Sr2Ag3Au [Fmmm] by r2SCAN => ε′(633 nm) -6.6, Im(ε) at 633 nm 12
La2PdZn3 [Fmmm] by r2SCAN => ε′(633 nm) -10, Im(ε) at 633 nm 10
HfRhGe2 [Pbam] by r2SCAN => ε′(633 nm) 7.8, Im(ε) at 633 nm 19
Ni4Be3Si [R-3m] by r2SCAN => ε′(633 nm) -5.1, Im(ε) at 633 nm 11
CaIrIn2Ga2 [Pmma] by r2SCAN => ε′(633 nm) 13, Im(ε) at 633 nm 29
MgNi4P2 [R-3m] by r2SCAN => ε′(633 nm) 0.62, Im(ε) at 633 nm 17
V4MoSn [P4/mmm] by r2SCAN => ε′(633 nm) 2.8, Im(ε) at 633 nm 33
Y5BiS4 [C2/m] by r2SCAN => ε′(633 nm) -2.1, Im(ε) at 633 nm 4.2